{"compound": "gamma′-AlPt3", "system": "using the Pt3Ni cell parameters", "method": "DFT (LDA)", "near-Fermi-level density of states (DOS, window half-width ≈ 0.2 eV) [states/eV per atom]": 0.600, "average band velocity magnitude at EF [10⁵ m/s]": 4.102}
{"compound": "ReMoS4", "system": "nanosheet, in-plane εxx = εyy = -3%", "method": "DFT-PBEsol", "mean nearest-neighbour distance [angstrom]": 2.372, "geometric thickness (center to center of the outermost atoms) [angstrom]": 3.374, "smallest first-neighbour distance of sulfur [angstrom]": 2.362, "largest S–ligand distance in the first coordination shell [angstrom]": 2.418}